Simulation summary

WC run on TaNiSi4 (R-3m) finished: calculated bandgap energy = 0.0 eV
DFT-PBEsol run on Cs2InBiI6 (R-3) finished: calculated bandgap energy = 0.5 eV
DD-PBE0 run on Cd6SeTe5 (R3) finished: calculated bandgap energy = 1.4 eV
hybrid DFT (HSE06) run on MgRuZn (Imma) finished: calculated bandgap energy = 0.0 eV
DFT (r2SCAN) run on Cu2HgTiSSe3 (Cm), sheared by +1.5% between the [001] and [010] axes finished: calculated bandgap energy = 0.3 eV
HSEsol run on CsTlPdS2 (Cm) finished: calculated bandgap energy = 1.2 eV
hybrid DFT (HSE06) run on ordered Ga0.8Al0.2N (Imm2) finished: calculated bandgap energy = 3.4 eV; vs measured: Ga0.8Al0.2N (alloy, P63mc): optical gap = 3.88 eV (film, 298 K, n-type, on sapphire, transmission cut-off near 320 nm, optical transmission)
r2SCAN+SOC run on TiZr2Ru (I4/mmm) finished: calculated bandgap energy = 0.0 eV
r2SCAN+rVV10+SOC run on spinel tin(IV) nitride finished: calculated bandgap energy = 0.9 eV; vs measured: band gap = 1.55 eV (γ, spinel)
hybrid DFT (HSE06) run on MgPb4Se3S2 (Immm) finished: calculated bandgap energy = 0.7 eV
DFT (r2SCAN) run on Zr2Ni2Ga (Cmmm), at the lattice parameters of Ti2Ni2Ga finished: calculated bandgap energy = 0.0 eV
RS-DDH run on Li2SrSe2 (P-3m1) finished: calculated bandgap energy = 4.4 eV